Simulation summary

compound; symmetry; case; method; result; lab value
CaCu3Pt4O12; Im-3; -; DFT-PBE; calculated band gap 0.17 eV; -
AuI; P42/ncm; -; r²SCAN+D3; formation enthalpy -0.03 eV/atom; formation enthalpy = 0.2 kcal/mol, or 0.0043 eV/atom (298 K)
As4Cs2Mg3Si; #21; -; DFT-r2SCAN; average volume per atom 28.7 Å³ per atom; -
B20 CoSi; P213; -; DFT-PBE; total magnetic moment per atom 0.00 μ_B/atom; -
BeB6C; C2/m; -; DFT-r2SCAN; calculated smallest direct band-gap energy Eg,dir 1.35 eV; -
Cu4Na7P4; #6; -; DFT-r2SCAN; "ρ 2.92 g/cc; energy relative to competing phases 70 meV per atom; cohesive energy per atom 2.84 eV/atom; density of states at the Fermi level 0.34 per eV per atom"; -
Bi4MgNi2; #63; -; r²SCAN+rVV10; average volume per atom 23.9 Å³ per atom; -
N6Nd3Ta2; #139; -; DFT-PBE; formation enthalpy -1.32 eV/atom; -
HgWO4 (mercuric tungstate); #88; -; r²SCANh; "calculated smallest direct band-gap energy Eg,dir 3.41 eV; ρ 9.58 g/cc; energy relative to competing phases 53 meV per atom"; HgWO4 (monoclinic, C2/c): density = 9.212 g/cm³
Bi2K2LiSc; #72; -; DFT-PBE; total magnetic moment per atom 0.00 μ_B/atom; -
LiLa2FeO6; C2/m; -; DFT-r2SCAN; "ρ 6.47 g/cc; cohesive energy per atom 5.89 eV/atom"; -
Br6CoNb; #1; j: 0.3, double counting: following, kelvin: 600; PBEsol+DMFT at 600 K with J = 0.3 eV; DMFT magnetic-ion character of the band-edge states (lesser of the two edge values, 0 if there is no gap or a broad band defines it) 6 %; -
NaReN2; P63/mmc; no spin; DFT-r2SCAN; average volume per atom 10.4 Å³ per atom; -
BaSnF6 (barium hexafluorostannate); #194; -; DFT-PBE; "ρ 3.18 g/cc; energy relative to competing phases 11 meV per atom; cohesive energy per atom 4.56 eV/atom"; -
TiCoAuIn; P4/nmm; -; DFT-r2SCAN; formation enthalpy -0.31 eV/atom; -
GeO6Ti2; #136; -; DFT-r2SCAN; calculated smallest direct band-gap energy Eg,dir 1.77 eV; -
LaPt2Tl; #194; -; DFT-r2SCAN; "ρ 13.55 g/cc; energy relative to competing phases 73 meV per atom; cohesive energy per atom 5.16 eV/atom; density of states at the Fermi level 0.44 per eV per atom"; -
Hf3InN; Pm-3m; -; DFT-r2SCAN; "ρ 12.53 g/cc; energy relative to competing phases 166 meV per atom; cohesive energy per atom 6.11 eV/atom; density of states at the Fermi level 0.56 per eV per atom"; -
Co3KO6; #12; -; DFT-r2SCAN; formation enthalpy -1.38 eV/atom; -
ordered GeAs0.5P1.5; #62; -; DFT-r2SCAN; average volume per atom 23.9 Å³ per atom; -
AgBaFS; #129; -; DFT-r2SCAN; "ρ 5.83 g/cc; energy relative to competing phases -36 meV per atom; cohesive energy per atom 4.46 eV/atom"; -
MgIn2Po4; I-4; -; DFT-HSE06; calculated band gap 0.90 eV; -
BaB2O3F2; P31m; -; DFT-r2SCAN; average volume per atom 10.9 Å³ per atom; -
CaCd2F6; #71; -; DFT-HSE06; calculated smallest direct band-gap energy Eg,dir 6.27 eV; -